{"compound": "CdHg3STe3", "space_group": "#38", "system": "+1.6% biaxial strain in (001), no Poisson relaxation", "method": "r²SCAN", "mean distance to the nearest neighbour [Å]": 2.737, "shortest distance from S to its first shell of neighbours [Å]": 2.651, "longest distance from S to its first shell of neighbours [Å]": 2.673}
{"compound": "YSc2GaN4", "space_group": "#25", "system": "cell parameters taken from YIn2GaN4", "method": "HSE06", "mean distance to the nearest neighbour [Å]": 2.082, "mean distance from the Sc site to its 4 nearest neighbours [Å]": 2.126}
{"compound": "antiperovskite La3AlC", "system": "cell parameters taken from La3AlO", "method": "r²SCAN", "mean distance to the nearest neighbour [Å]": 2.728, "mean distance from the C site to its 6 nearest neighbours [Å]": 2.519}
{"compound": "YIrCoSi2", "space_group": "#119", "system": "cell parameters taken from CaIrCoSi2", "method": "r²SCAN", "mean distance to the nearest neighbour [Å]": 2.493, "mean distance from the Y site to its 16 nearest neighbours [Å]": 3.136}
{"compound": "SrSn2Sb2", "space_group": "#166", "system": "cell parameters taken from SrAl2Sb2", "method": "r²SCAN", "mean distance to the nearest neighbour [Å]": 2.895, "mean distance from the Sn site to its 4 nearest neighbours [Å]": 2.852}
{"compound": "NaAg4Cl5", "space_group": "#139", "system": "uniaxially strained by +1.5% along [001], zero transverse strain", "method": "HSE06", "mean distance to the nearest neighbour [Å]": 2.806, "shortest distance from Na to its first shell of neighbours [Å]": 2.806, "longest distance from Na to its first shell of neighbours [Å]": 2.868}
{"compound": "InP", "space_group": "#225", "system": "cell parameters taken from ScP", "method": "r²SCAN", "mean distance to the nearest neighbour [Å]": 2.659, "mean distance from the In site to its 6 nearest neighbours [Å]": 2.659}
{"compound": "Hf3VP4", "space_group": "#156", "system": "cell parameters taken from Hf3TiP4", "method": "r²SCAN", "mean distance to the nearest neighbour [Å]": 2.547, "mean distance from the V site to its 6 nearest neighbours [Å]": 2.496}
{"compound": "Sr2AlNbO6", "space_group": "Fm-3m", "system": "+1% biaxial strain in the (110) plane, other dimensions held", "method": "r²SCAN", "mean distance to the nearest neighbour [Å]": 2.099, "shortest distance from Nb to its first shell of neighbours [Å]": 1.990, "longest distance from Nb to its first shell of neighbours [Å]": 1.995}
{"compound": "Rb4HCl2Br", "space_group": "#10", "system": "uniaxially strained by +1% along [100], zero transverse strain", "method": "HSE06", "mean distance to the nearest neighbour [Å]": 3.301, "shortest distance from Cl to its first shell of neighbours [Å]": 3.279, "longest distance from Cl to its first shell of neighbours [Å]": 3.416}
{"compound": "BeHgGeS4", "space_group": "I-4", "system": "on the lattice of BeHgGeSe4", "method": "HSE06", "mean distance to the nearest neighbour [Å]": 2.261, "mean distance from the S site to its 3 nearest neighbours [Å]": 2.367}
{"compound": "InVO4", "space_group": "#216", "system": "cell parameters taken from InTaO4", "method": "HSE06", "mean distance to the nearest neighbour [Å]": 1.792, "mean distance from the V site to its 4 nearest neighbours [Å]": 1.726}
{"compound": "B19 CdAu", "system": "cell parameters taken from ZrAu", "method": "r²SCAN", "mean distance to the nearest neighbour [Å]": 2.954, "mean distance from the Cd site to its 12 nearest neighbours [Å]": 3.031}
{"compound": "SnSiO4", "space_group": "#65", "system": "-4.5% biaxial strain in (001), no Poisson relaxation", "method": "r²SCAN", "mean distance to the nearest neighbour [Å]": 1.777, "shortest distance from Sn to its first shell of neighbours [Å]": 1.972, "longest distance from Sn to its first shell of neighbours [Å]": 1.976}
{"compound": "HfWS2Se2", "space_group": "#12", "system": "cell parameters taken from HfTiS2Se2", "method": "r2SCAN+rVV10", "mean distance to the nearest neighbour [Å]": 2.512, "mean distance from the W site to its 6 nearest neighbours [Å]": 2.539}
{"compound": "MgCdPb2As4", "space_group": "I-4", "system": "on the lattice of MgCdPb2P4", "method": "r²SCAN", "mean distance to the nearest neighbour [Å]": 2.556, "mean distance from the As site to its 4 nearest neighbours [Å]": 2.591}